Calculated properties

Crystal; Symmetry; Method; Enthalpy of formation [eV/atom]
Mg1 S4 Zr2; No. 10; r2SCAN; -1.7